Simulation summary

bare W(110) surface, reaction LaCp3 → C15H14La* + H* (by C-H scission; LaCp3 = tris(cyclopentadienyl)lanthanum) at a full inhibitor layer of (dimethylamino)trimethylsilane (bound by SiMe3(NMe2) → SiC5H14N* + ½ H2; 2.0 per nm²), less one molecule per cell,, 1.48 nm² surface unit cell, gas-phase pressure of 10 Pa
functional: transition-state theory on r²SCAN+rVV10
remark: not checked against measurements; a higher saddle may lie on the way; an unconfirmed saddle; with estimated vibrations
Arrhenius activation energy of the reaction from the adsorbed state (250 °C): 0.42 eV
log10 of the prefactor of the reaction from the adsorbed state in s⁻¹ (250 °C): 13.1
log10 of the rate constant of the reaction from the adsorbed state in s⁻¹ (250 °C): 9.0
log10 of the reverse rate constant in s⁻¹ (250 °C): -0.6
log10 of the reaction probability per collision (250 °C): 0.0